Simulation summary

the gas-phase dissociative electron attachment e⁻ + PFCl2 → PCl2 + F⁻ by r2SCAN-D4//ωB97X-D3(BJ) (remark: not checked against measurements) → minimum energy thermochemically required for the reaction at 0 K 1.62 eV
Al(CH₃) adlayer on the Al/Co-terminated CoAl(110) surface, in-plane cell area 0.91 nm² by r2SCAN+rVV10//rev-vdW-DF2 (remark: not checked against measurements; the program warned about an electronic state; the slab's lower magnetic state isn't used) → average formation energy per adsorbed species at 5.5 per square nanometre, referred to solid aluminum and the gases CH₄ and H₂ -1.10 eV
amorphous oxide with a metal composition of In:Ga:Zn = 5:1:6, In atom (with a share of the trapped electrons; neighbours O at 2.14, 2.17, 2.19 and 2.46 Å; nearest metal Zn at 2.54 Å; 1.52 Å from the defect) at an O vacancy (charge 0; the missing O was bonded to 1 In and 3 Zn; nearest metals In at 1.5 Å, Zn at 1.5 Å, Zn at 2.4 Å, Zn at 2.9 Å and In at 3.5 Å) by r2SCAN (remark: a learned potential made the glass; it may ionize in a larger cell) → s-electron gain inside the atomic sphere vs. the same atom with no defect 0.16
amorphous InGaZnO4 (cooled at 3 K/ps), In atom (with a share of the trapped electrons; neighbours O at 2.13, 2.15, 2.18 and 2.53 Å; nearest metal In at 2.82 Å; 3.31 Å from the defect) at interstitial H (charge -1; as a hydroxyl; nearest metals In at 2.3 Å, Ga at 2.5 Å, In at 2.5 Å, Ga at 2.8 Å and Zn at 3.0 Å) by LAK ΔSCF on r2SCAN geometries (remark: not checked against measurements; a learned potential made the glass; metals trap two of the electrons, and in HSE06 such forms are almost never as stable as charge +1; without the cell's charged background, about 0.2 eV higher per unit of positive charge) → In 3d core-level binding energy shift relative to the In average in the defect-free film -0.59 eV
carbon-doped oxide (SiCOH) with one CH3 for every three Si (amorphous Si₃₀C₁₀O₅₅H₃₀ model), reaction Si-CH3 + NH3 → Si-NH2 + CH4 of one molecule with one Si-CH3 bond, averaged over 3 representative bonds by r2SCAN+rVV10 (remark: barely checked against measurements; the glass is a bond-switching model; probably about 0.2 eV too low, to judge by coupled cluster on molecules) → barrier height ΔE‡ relative to the infinitely separated molecule and glass 2.10 eV, activation energy relative to the molecule's lowest-energy state next to the bond 2.46 eV
pre-reaction complex of the gas-phase reaction MoO₂Br₂ + HOSiH₂OSiH₂OH → MoO₂(OSiH₂OSiH₂OH)Br + HBr, singlet; second reactant: a molecular model of a pair of neighbouring silanols; surface modeled: silica by PW6B95-D3(BJ)//ωB97X-D3(BJ) (remark: not checked against measurements) → H − H(separated reactants) at 298 K -69.5 kJ mol⁻¹
Ca and V co-doped wurtzite AlN (16.7% and 8.33% of cation sites, respectively), stress-free, Al₃₆Ca₈V₄N₄₈ SQS supercell, one configuration by HSE06 (remark: the same calculation in r2SCAN+rVV10 missed its lab check) → thickness coupling coefficient kt² 6.7 %
Mo(110), with half a layer of O in threefold hollows (2×1), surface Mo atom (bonded to O and 10 Mo, and to N of the adsorbate; 1.1 Å below the adsorbate-free surface's top heavy atom) beside intact adsorbed benzotriazole, coverage 0.89 per nm² by r2SCAN on r2SCAN+rVV10 geometries → Bader charge on Mo in the ground state 0.51 e, Bader charge of Mo with the core hole (hole charge included) 0.06 e
gas-phase reaction Sn(NHMe)4 → SnH(NHMe)3 + HN=CH2 by r2SCAN-D4//PBE0-D3(BJ) (remark: not checked against measurements) → ΔH‡_298K for a single step 207.7 kJ mol⁻¹
the gas-phase dissociative electron attachment e⁻ + AsH(SiH3) → AsH + SiH3⁻ by B2GP-PLYP-D3(BJ)//ωB97X-D3(BJ) (remark: not checked against measurements) → minimum energy thermochemically required for the reaction at 0 K 1.32 eV
quartz (SiO₂) (space group #154), C_O center, charge +1, spin 1/2, about C1 symmetry, nucleus: O with 2 Si at 1.61 Å, 2.84 Å from the atom with the most spin by r2SCAN on HSE06 geometries (remark: this charge is never the stable one) → electric quadrupole interaction constant eQV_zz/h of O-17 -5.02 MHz, Voronoi spin population of the atom 0.024 electrons
Ni(NH₂) + Br⁺ + 2e⁻ channel in the electron ionization of gas-phase NiBr(NH₂) by B2GP-PLYP-D3(BJ)//ωB97X-D3(BJ) (remark: not checked against measurements; spin-contaminated; an electronic state is unsure) → minimum energy thermochemically required for the reaction at 0 K 15.77 eV